Simulation summary

BaCa2Br6 [P-31m], neutral Br vacancy, 27-atom cell, from the pure elements by PBEsol => E_form 4.17 eV
titanium copper boride (TiCuB) [Cmcm, orthorhombic] by MS1 => computed band gap 0.00 eV
(100)-oriented intermetallic Hf2In5 surface [P4/mbm, tetragonal], 5.1 Å thick by HSE06 => DOS within ~0.2 eV of EF 0.494 states/eV per atom
CaCu2Al [P63/mmc], neutral Ca-on-Al antisite, 32-atom cell, from the pure elements by PBEsol (remark: doubtful) => E_form 2.06 eV
rammelsbergite (nickel diarsenide), (100) face, 7.1 Å thick by r²SCAN+rVV10 => DOS within ~0.2 eV of EF 0.468 states/eV per atom
ZnGa6SnN8 [Pm], neutral Zn-on-Ga antisite (site 5 of 6), 32-atom cell, from the pure elements by HSE06 (remark: doubtful: it includes the strain energy of another functional's geometry) => E_form 2.73 eV
intermetallic La3Rh4Ga2 [C2/m, monoclinic], neutral La interstitial (La(i)), pure-element reservoirs, 27-atom supercell by PBEsol => E_form 1.61 eV
BaSr2Lu4O9 [R3] by PBEsol => formation enthalpy -3.32 eV/atom
monoclinic wolframite scandium niobate, Hf incorporated on the Nb sublattice (HfNb), 1/4 substitution by r2SCAN => unit cell dimension a 4.845 Å, lattice constant b 5.701 Å, lattice parameter c 5.140 Å, average of the 6 shortest interatomic distances from the doping site 2.087 Å, change in cell volume per atom 1.662 %
(110)-oriented intermetallic Pt3Au surface [Pmmm, orthorhombic], 9.1 Å thick by r2SCAN => E_surf 1.46 J/m2
intermetallic VRuGa [I4mm, tetragonal] by r2SCAN => V/N 13.5 Å³ per atom
MgSc2Ni [P4/mmm], Ag substituting for Mg, 1 in 8 by GAM => DOS within ~0.4 eV of EF 0.897 states/eV per atom
Ba2CaF6 [Immm], (010) surface, 11.9 Å film by r²SCAN+SOC (remark: doubtful: it includes the strain energy of another functional's geometry) => E_surf 1.32 J/m2
CuAlF6 [R-3], (11-20) surface, 7.3 Å film by HSE06 => magnetic moment 0.08 Bohr magnetons per atom
zirconium tungstate [Pmn21, orthorhombic], Ta incorporated on the Zr sublattice (TaZr), 1/4 substitution by PBEsol => energy of substitution 2.56 eV
intermetallic Ag3Cu2 [P4mm, tetragonal], Pt incorporated on the Cu sublattice (PtCu) (site 4 of 4), 1/16 substitution by PET-OMAD-S (machine-learned potential) => energy of substitution -0.60 eV
iron cobalt silicide (FeCo2Si2) [Pmma, orthorhombic] by OFR2 => DOS within ~0.4 eV of EF 0.681 states/eV per atom, spin polarisation in the vicinity of the Fermi level -23.45 %, highest spin moment of any atom 2.073 μB
lithium copper chloride (Li3CuCl4) [R3m, rhombohedral] by MACE-MPA-0 (machine-learned potential) => V/N 21.2 Å³ per atom
(100)-oriented intermetallic TiV6Mn2 surface [C2/m, monoclinic], 8.8 Å thick by r²SCAN+rVV10 => DOS within ~0.2 eV of EF 1.203 states/eV per atom
silver mercury gallium selenide (AgHg2GaSe4) [I-42m, tetragonal], neutral Hg vacancy (VHg), calculated in a cell of 32 atoms by r2SCAN => mean radial shift ⟨Δr⟩ of the defect's first neighbours (negative if inward) -0.262 Å, max. displacement of host atoms 0.416 Å
strontium calcium telluride (Sr4CaTe5) [I4/mmm, tetragonal], (110) face, 13.1 Å thick by r2SCAN => ionization potential 4.76 eV
Zr2TiPd4Sb4 [I-42m] by r2SCAN => conduction-band effective mass 0.41 mₑ
intermetallic V2Al3 [C2/m, monoclinic], neutral Al vacancy (Vac(Al)) (12-fold site), calculated in a cell of 30 atoms by r2SCAN => DOS within ~0.4 eV of EF 0.556 states/eV per atom
(101)-oriented intermetallic Mg4HfAg5 surface [P4/mmm, tetragonal], 9.4 Å thick by r2SCAN => E_surf 1.24 J/m2
intermetallic Nb3MoRu [Cmcm, orthorhombic] by PBEsol => DOS within ~0.2 eV of EF 0.458 states/eV per atom, G_Hill 98.71 GPa, Hill Young's modulus EH 259.6 GPa, Poisson's ratio (Hill) 0.315, longitudinal sound speed in the polycrystalline material 6.124 km s⁻¹, isotropic aggregate VS 3.181 km s⁻¹
intermetallic ScInAl [P-6m2, hexagonal], neutral antisite In on the Al sublattice (InAl), pure-element reservoirs, 36-atom supercell by TM (remark: doubtful: it includes the strain energy of another functional's geometry) => E_form 0.10 eV
Mg5Sb [Cmmm], (100) surface, 8.9 Å film by PBEsol (remark: doubtful: the k-mesh, or the interpolation on it, may be too coarse) => DOS within ~0.2 eV of EF 0.432 states/eV per atom
Chevrel phase CeMo6S8, Nb incorporated on the Mo sublattice (NbMo), 1/12 substitution by PBEsol => energy of substitution -0.14 eV
(001)-oriented intermetallic Ti2Nb surface [I4/mmm, tetragonal], 17.5 Å thick by HISS (remark: doubtful: it includes the strain energy of another functional's geometry) => E_surf 1.71 J/m2
intermetallic Fe3Co4, film with its surfaces parallel to the (001) planes, ~10 Å thick ({100} of the parent cubic lattice), outermost Co replaced by Mn by PBEsol => work function φ 3.81 eV
lanthanum iridium zinc germanide (La2Ir4ZnGe3) [P-4m2, tetragonal], neutral La vacancy (VLa), calculated in a cell of 30 atoms by PBEsol => DOS within ~0.4 eV of EF 0.498 states/eV per atom
Hf3TaC2N2 [Cmmm, orthorhombic], neutral Ta vacancy (VTa), pure-element reservoirs, 32-atom supercell by vdW-DF3-opt1 (remark: doubtful: it includes the strain energy of another functional's geometry) => E_form 2.67 eV